DFT results

PET-OMAD-S (machine-learned potential) run on Ta3ZrGe2 in Fmm2 finished: average volume per atom = 17.2 A^3/atom